DFT results

| Formula | Space group | System | Functional | Result |
|---|---|---|---|---|
| WMoAl10 | P312 | Zn substituting for Al (site 3 of 5), 1 in 30 | MACE-MPA-0 (machine-learned potential) | substitutional energy 0.14 eV |
| monoclinic SbTaSe₄ | Cm | - | PBE+D3(BJ) | formation energy -0.38 eV atom⁻¹ |
| B33 ZrNi | - | (010) surface plane, slab thickness = 19.7 Å | MACE-MPA-0 (machine-learned potential) | specific surface energy 1.45 J m⁻² |
| tetragonal ordered Hf₀.₅Zr₀.₅GeO₄ | I-4 | - | DFT-PBE | formation energy -2.53 eV atom⁻¹ |